DFT results

crystal, space group, system, method, remark, highest zone-center phonon frequency [cm⁻¹]
Cs₂SeI₄, "I4/mmm, tetragonal", lattice fixed to that of Cs₂TeI₄, DFT (PBEsol), without LO-TO splitting, 151
Ta₂GaC (tantalum gallium carbide), "R3m, rhombohedral", -, DFT (PBEsol), without LO-TO splitting, 678
Ba-Sr-Hg-In compound BaSr₃Hg₄In₄, "Pm, monoclinic", -, DFT (r2SCAN), without LO-TO splitting, 139
GaAlNP, "R3m, rhombohedral", -, DFT (r2SCAN), without LO-TO splitting, 684
Ba₂SrGa₂O₆ (barium strontium gallium oxide), "C2/m, monoclinic", -, DFT (PBEsol), without LO-TO splitting, 736
hcp Ni, -, [1-100]–[11-20] shear strain: +4.5%, ADP (force field), without LO-TO splitting, 325
Zr2RuSi2, Immm, -, DFT (r2SCAN), without LO-TO splitting, 432
In₄NP₃, "P3m1, trigonal", -, DFT (PBEsol), without LO-TO splitting, 498